Calculated properties

Compound & Space group & Case & Theory & Remark & Result \\
\hline
gaseous Cu(nacnac)(SMe2) & - & name: (dimethyl sulfide)(N,N'-dimethyl-2,4-pentanediiminato)copper & B2GP-PLYP-D3(BJ)//ωB97X-D3(BJ) & not checked against measurements; the ion is at best metastable; a dipole-bound anion wouldn't show in this basis & adiabatic electron affinity (the anion is in loosely held pieces) -0.91 eV \\
HfC & Fm-3m & in tension along [111], other stresses relaxed & r2SCAN meta-GGA & - & transverse strain (along [1-10], at 1% tensile strain) -0.2 %; transverse strain (along [1-10], at 2.5% tensile strain) -0.5 %; transverse strain (along [1-10], at 5% tensile strain) -0.9 %; transverse strain (along [1-10], at 7.5% tensile strain) -1.2 %; transverse strain (along [1-10], at 10% tensile strain) -1.5 %; transverse strain (along [1-10], at 12.5% tensile strain) -1.8 % \\